Computed values

Task: estimate the RPBE on rescaled PBEsol geometries result for the [011]-oriented step edge on the (100) face of copper (Fm3̄m) (vicinal model: unreconstructed (7 1̄ 1), single-height steps, terrace width = 8.8 Å) (remark: the same calculation in r2SCAN+rVV10 missed its lab check).
Answer: formation energy per step-edge period 126 meV and formation energy per unit length of step edge 48.3 meV/Å

Task: estimate the r2SCAN+rVV10 on rescaled PBEsol geometries result for the close-packed steps (A and B in turn) on the (0001) surface of Ru (P63/mmc) (unreconstructed, one layer high, from the vicinal (01-14) surface with terraces 4.7 Å wide, mean of two alternating steps) (remark: this method missed its lab check).
Answer: formation energy per step-edge period 640 meV and formation energy per unit length of step edge 236.8 meV/Å

Task: estimate the LDA on rescaled PBEsol geometries result for the step along [011] on the (100) surface of TiN (Fm-3m) (unreconstructed, one layer high, from the vicinal (3 -1 1) surface with terraces 4.5 Å wide, second lowest-energy edge termination in PBEsol at midway chemical potentials, whose least coordinated atom is Ti with 3 neighbours, with 0.5 fewer N atoms per period than the crystal and its terraces would have) (remark: the same calculation in r2SCAN+rVV10 missed its lab check).
Answer: step energy per repeat unit at the midpoint of the pure-element chemical potential limits 1556 meV, step formation energy β per unit length (chemical potentials halfway between the elemental limits) 526.3 meV/Å, step energy per repeat unit under Ti-rich conditions (Δμ_Ti = 0 relative to elemental Ti) 467 meV and step energy per repeat unit under N-rich conditions (Δμ_N = 0 relative to elemental N) 2645 meV

Q: What does PBEsol give for the step along [1-10] on the (110) surface of NiAl (Pm-3m) (unreconstructed, one layer high, from the vicinal (3 3 -1) surface with terraces 8.6 Å wide, second lowest-energy edge termination in PBEsol at midway chemical potentials, whose least coordinated atom is Ni with 7 neighbours, with 0.5 fewer Al atoms per period than the crystal and its terraces would have) (remark: the same calculation in r2SCAN+rVV10 missed its lab check)?
A: The step energy per repeat unit at the midpoint of the pure-element chemical potential limits is 905 meV, the step formation energy β per unit length (chemical potentials halfway between the elemental limits) is 223.5 meV/Å, the step energy per repeat unit under Ni-rich conditions (Δμ_Ni = 0 relative to elemental Ni) is 565 meV and the step energy per repeat unit under Al-rich conditions (Δμ_Al = 0 relative to elemental Al) is 1245 meV.